{"formula": "TaAsP", "sg": "C2/m", "case": "(100) surface, 12.1 Å film", "xc": "PET-OMAD-S (machine-learned potential)", "surface energy [J/m²]": 1.6}
{"formula": "body-centered cubic Ta(110)", "case": "7.0 Å film", "xc": "MACE-MPA-0 (machine-learned potential)", "surface energy [J/m²]": 2.2, "experiment": "Ta (Im-3m): mean surface energy = 2.5 J/m² (solid at melting point)"}
{"formula": "Sc2O3", "sg": "R-3c", "case": "(0001) surface, 9.4 Å film", "xc": "GGA-PBEsol", "surface energy [J/m²]": 1.3}
{"formula": "GaZrH3(001)", "sg": "No. 63", "case": "8.2 Å film", "xc": "GGA-PBEsol", "remark": "doubtful: the cell's symmetry or starting geometry may have kept it from a lower structure", "surface energy [J/m²]": 0.8}
{"formula": "thortveitite-type Sc2Si2O7(110)", "case": "15.4 Å film", "xc": "GGA-PBE", "surface energy [J/m²]": 0.8}
{"formula": "Cd2SSe(11-20)", "sg": "No. 156", "case": "8.6 Å film", "xc": "LDA", "remark": "doubtful: it includes the strain energy of another functional's geometry", "surface energy [J/m²]": 0.4}
{"formula": "Cd3Os4Si3(100)", "sg": "No. 12", "case": "14.0 Å film", "xc": "r²SCAN", "surface energy [J/m²]": 1.3}
{"formula": "Hf3CN2(010)", "sg": "No. 71", "case": "9.1 Å film", "xc": "GGA-PBEsol", "remark": "doubtful: it includes the strain energy of another functional's geometry", "surface energy [J/m²]": 1.9}
{"formula": "TiO2-II(100)", "case": "4.6 Å film", "xc": "revPBE", "remark": "doubtful: it includes the strain energy of another functional's geometry", "surface energy [J/m²]": 0.8, "experiment": "TiO2 (rutile, P42/mnm): mean surface energy = 2.2 J/m² (calorimetry)"}
{"formula": "TiSi(100)", "sg": "No. 65", "case": "9.1 Å film", "xc": "MACE-MPA-0 (machine-learned potential)", "surface energy [J/m²]": 1.8}
{"formula": "NbTaLi2O6(11-20)", "sg": "No. 148", "case": "7.8 Å film", "xc": "MACE-MPA-0+D3(BJ) (machine-learned potential)", "surface energy [J/m²]": 1.5}
{"formula": "WNbGe2Si2(100)", "sg": "No. 12", "case": "12.2 Å film", "xc": "PET-MAD-S 1.6 (machine-learned potential)", "surface energy [J/m²]": 1.6}
{"formula": "CuPt-ordered GaInSb2(11-20)", "case": "4.4 Å film", "xc": "LDA", "surface energy [J/m²]": 0.5}
{"formula": "AgCuZn2", "sg": "P4/mmm", "case": "(110) surface, 8.5 Å film", "xc": "GGA-PBE", "surface energy [J/m²]": 1.0}
{"formula": "NbWB2", "sg": "Amm2", "case": "(010) surface, 9.6 Å film", "xc": "MACE-MPA-0 (machine-learned potential)", "surface energy [J/m²]": 3.3}
{"formula": "PbGeCSi(11-20)", "sg": "No. 156", "case": "5.7 Å film", "xc": "GGA-PBEsol", "surface energy [J/m²]": 0.9}